Calculations on HfAuAg2 [I4/mmm] with PET-OMat-S (machine-learned potential) yield an elastic constant C44 of 61.06 GPa, a Poisson's ratio (Hill average) of 0.382, a longitudinal speed of sound in a polycrystal of 3.565 km/s, a transverse speed of sound in a polycrystal of 1.558 km/s and an elastic Debye temperature of 198.8 K. Calculations on Ti3Ru2CoAl3 [P-62m] with DFT-PBEsol yield a lowest optical phonon at the zone centre (negative if imaginary) of 121.1 cm⁻¹. With rVV10, we obtain for In3GaSe2S2 [R3m] (at 6 GPa) a volume of 24 Å³/atom. Calculations on Hg2Zn2Se3Te [Cm] (+1.2% biaxial strain in the (001) plane) with DFT-r2SCAN yield a longest distance from Se to its first shell of neighbours of 2.693 Å and a strain normal to the (001) plane of -1.401 %.